DFT results

A random alloy of Cu3As0.5Fe0.5S4 in I-42m was studied in r2SCAN meta-GGA, where its ΔH_mix equals -2.0 meV per atom, its regular-solution coefficient of the mixing energy equals -0.064 eV per shared site, its net magnetic spin moment μ_spin equals 0.19 μ_B/atom, its theoretical density equals 4.46 g cm⁻³ and its relative volume deviation from Vegard's law equals 0.0 %. Within r2SCAN meta-GGA, a random alloy of Sr0.333Ca0.667Ta2O6 in Pnma is found to have a ΔH_mix of 4.3 meV per atom, a regular-solution coefficient of the mixing energy of 0.173 eV per shared site, a theoretical density of 7.48 g cm⁻³ and a relative volume deviation from Vegard's law of 0.1 %. Within r²SCAN+rVV10, a random alloy of SrMg2Sb1.476As0.524 in P-3m1 is found to have a ΔH_mix of 13.4 meV per atom, a regular-solution coefficient of the mixing energy of 0.174 eV per shared site, a theoretical density of 4.12 g cm⁻³ and a relative volume deviation from Vegard's law of 0.1 %. A random alloy of Al0.733Mn0.267Sb in F-43m was studied in r²SCAN+rVV10, where its ΔH_mix equals 22.5 meV per atom, its regular-solution coefficient of the mixing energy equals 0.231 eV per shared site, its net magnetic spin moment μ_spin equals 0.53 μ_B/atom, its theoretical density equals 4.43 g cm⁻³ and its relative volume deviation from Vegard's law equals 0.1 %. A random alloy of CuGa₀.₆₃₃Sc₀.₃₆₇O₂ in R3̄m, no. 166 was studied in r2SCAN meta-GGA, where its ΔH_mix equals 25.8 meV per atom, its regular-solution coefficient of the mixing energy equals 0.445 eV per shared site, its theoretical density equals 5.61 g cm⁻³ and its relative volume deviation from Vegard's law equals 0.1 %. Within r²SCAN+rVV10, a random alloy of Cu₂ZnSi₀.₃₃₃Ge₀.₆₆₇Te₄ in I4̄2m, no. 121 is found to have a ΔH_mix of 0.3 meV per atom, a regular-solution coefficient of the mixing energy of 0.010 eV per shared site, a theoretical density of 5.94 g cm⁻³ and a relative volume deviation from Vegard's law of 0.0 %. Within r2SCAN meta-GGA, a random alloy of Zn₀.₅Ni₀.₅Pt in P4/mmm, no. 123 is found to have a ΔH_mix of 13.1 meV per atom, a regular-solution coefficient of the mixing energy of 0.104 eV per shared site, a net magnetic spin moment μ_spin of 0.30 μ_B/atom, a theoretical density of 15.62 g cm⁻³ and a relative volume deviation from Vegard's law of 0.3 %. Within r2SCAN meta-GGA, a random alloy of P₀.₂₅Cu₁.₇₅O in Pn3̄m, no. 224 (remark: The cell didn't keep the structure that is given, since its atoms moved up to 1.4 Å from their sites, so its values are those of a distorted form) is found to have a ΔH_mix of -63.5 meV per atom, a regular-solution coefficient of the mixing energy of -0.871 eV per shared site, a theoretical density of 5.89 g cm⁻³ and a relative volume deviation from Vegard's law of -1.7 %. Within r2SCAN meta-GGA, a random alloy of ZnGe0.75Si0.25As2 in I-42d is found to have a ΔH_mix of 0.8 meV per atom, a regular-solution coefficient of the mixing energy of 0.016 eV per shared site, a theoretical density of 5.16 g cm⁻³ and a relative volume deviation from Vegard's law of 0.0 %. A random alloy of Pr₀.₅Y₀.₅VO₃ in Pnma, no. 62 was studied in r²SCAN+U, where its ΔH_mix equals 11.5 meV per atom, its regular-solution coefficient of the mixing energy equals 0.229 eV per shared site, its net spin magnetization excluding the 4f contribution equals 0.40 μ_B/atom, its theoretical density equals 6.07 g cm⁻³ and its relative volume deviation from Vegard's law equals 0.1 %. Within r2SCAN meta-GGA, a random alloy of MoP₀.₇₆₇C₀.₂₃₃ in P6̄m2, no. 187 is found to have a ΔH_mix of 120.8 meV per atom, a regular-solution coefficient of the mixing energy of 1.351 eV per shared site, a theoretical density of 7.54 g cm⁻³ and a relative volume deviation from Vegard's law of 0.8 %. A random alloy of Sr₃Si₀.₆₂₅Ge₀.₃₇₅O in Pnma, no. 62 was studied in r²SCAN+rVV10, where its ΔH_mix equals 0.0 meV per atom, its regular-solution coefficient of the mixing energy equals 0.000 eV per shared site, its theoretical density equals 4.24 g cm⁻³ and its relative volume deviation from Vegard's law equals 0.0 %. A random alloy of Mo₀.₅Nb₁.₅O₅ in C2/c, no. 15 was studied in r2SCAN meta-GGA, where its ΔH_mix equals 16.6 meV per atom, its regular-solution coefficient of the mixing energy equals 0.310 eV per shared site, its net magnetic spin moment μ_spin equals 0.07 μ_B/atom, its theoretical density equals 5.30 g cm⁻³ and its relative volume deviation from Vegard's law equals 0.1 %. Within r²SCAN+U, a random alloy of LaY₀.₅V₀.₅O₃ in Pnma, no. 62 is found to have a ΔH_mix of 38.1 meV per atom, a regular-solution coefficient of the mixing energy of 0.762 eV per shared site, a net magnetic spin moment μ_spin of 0.00 μ_B/atom, a theoretical density of 6.21 g cm⁻³ and a relative volume deviation from Vegard's law of 0.6 %. A random alloy of B₀.₇₅Ga₁.₂₅Se₃ in Cc, no. 9 was studied in r2SCAN meta-GGA, where its ΔH_mix equals 38.4 meV per atom, its regular-solution coefficient of the mixing energy equals 0.410 eV per shared site, its theoretical density equals 4.98 g cm⁻³ and its relative volume deviation from Vegard's law equals 0.9 %. Within r²SCAN+rVV10, a random alloy of Cd0.758Pb0.242Te in Cm (remark: The cell didn't keep the structure that is given, since its atoms moved up to 1.9 Å from their sites and it was strained by 10%, so its values are those of a distorted form) is found to have a ΔH_mix of -3.6 meV per atom, a regular-solution coefficient of the mixing energy of -0.040 eV per shared site, a theoretical density of 6.32 g cm⁻³ and a relative volume deviation from Vegard's law of -6.4 %.